## cubic perovskite CsPbBr3, under +1.8% shear between [001] and [110]
PBEsol results
average nearest-neighbor distance ⟨dNN⟩: 3.177 Å
shortest Cs–neighbor distance in the first coordination shell: 4.130 Å
maximum first-shell bond length around cesium: 4.183 Å